Computed values

2H-tungsten telluride [#194], (0001)-plane biaxial strain: +2.4% by r2SCAN+rVV10 (remark: without LO-TO splitting) → highest optical phonon frequency at Γ 242 cm^-1
PbCdBr2I2 [C2/m], +2.25% shear strain between [010] and [001] by LDA (remark: without LO-TO splitting) → highest optical phonon frequency at Γ 142 cm^-1